Simulation summary

crystal & symmetry & method & result \\
\hline
F8FeNa6 & Immm & r²SCAN+U & avg. spin mag. moment per Fe (own + induced) 4 μB \\
Ag2BiS6V3 & P-62m & r2SCAN & avg. spin mag. moment per V (own + induced) 0.66 μB \\
HfMnO6Sn & P4_2nm & r²SCAN+U & avg. spin mag. moment per Mn (own + induced) 3 μB \\
F7MoTl4 & C2/m & r²SCAN+U & avg. spin mag. moment per Mo (own + induced) 3 μB \\
K2NaZnF6 & Fm-3m & r2SCAN & avg. spin mag. moment per Zn (own + induced) 1 μB \\
huntite-type gadolinium ferroborate & - & r²SCAN+U & avg. spin mag. moment per Gd (own + induced) 7 μB; avg. spin mag. moment per Fe (own + induced) 5 μB \\
Co4HfMo & F-43m & r2SCAN & avg. spin mag. moment per Co (own + induced) 1.86 μB \\
MnN2Zr4 & Cmcm & r2SCAN & avg. spin mag. moment per Mn (own + induced) 2.3 μB \\
fluckite (CaMn(HAsO4)2·2H2O) & - & r²SCAN+U+rVV10 & avg. spin mag. moment per Mn (own + induced) 5 μB \\
IrLaO6Pd & P-31c & r2SCAN & avg. spin mag. moment per Ir (own + induced) 2 μB \\
In2ScZr & Cmmm & r2SCAN & avg. spin mag. moment per Sc (own + induced) 0.59 μB; avg. spin mag. moment per Zr (own + induced) 0.33 μB \\
HfCoSi & Pnma & r2SCAN & avg. spin mag. moment per Co (own + induced) 0.81 μB \\